{"formula": "ordered Ga2CS0.5Se0.5", "sg": "I-4, #82", "xc": "DFT-LDA", "m_e* [mₑ]": 0.31}
{"formula": "AuSrAs", "sg": "P-6m2, #187", "xc": "vdW-DF-cx", "DOS within ~0.2 eV of E_F [states/eV per atom]": 0.157}
{"formula": "Al3BN4", "sg": "P-43m, #215", "xc": "HSE06+BSE", "n(589 nm) with excitonic effects": 2.222}
{"formula": "AlCd2AgTe4", "sg": "I-42m, #121", "case": "+3% biaxial strain in the (001) plane", "xc": "DFT-LDA", "total energy per atom referenced to zero strain [meV per atom]": 7.697, "average in-plane normal stress (+ tensile, − compressive) [GPa]": 1.335}
{"formula": "ordered In0.75Al0.25P0.5Sb0.5", "sg": "Cmm2, #35", "xc": "hybrid DFT (HSE06)", "computed electronic band gap [eV]": 0.70}
{"formula": "Pt2Sc3Mg3", "sg": "P-62m, #189", "xc": "hybrid DFT (HSE06)", "ΔH_f [eV/atom]": -0.77}
{"formula": "PtV8", "sg": "I4/mmm, #139", "xc": "DFT (PBEsol)", "DOS within ~0.2 eV of E_F [states/eV per atom]": 0.996, "polycrystalline shear modulus in the Voigt-Reuss-Hill approximation [GPa]": 70.66, "E_VRH [GPa]": 191.1, "C11 [GPa]": 342.7, "C12 [GPa]": 152.1, "C13 [GPa]": 164.0}
{"formula": "SrLiZn", "sg": "P4/nmm", "xc": "hybrid DFT (HSE06)", "remark": "doubtful: it relaxed to a cell whose proportions differ from the given one's by over 8%", "lowest ω_opt(Γ) (< 0 if imaginary) [cm^-1]": 68.53}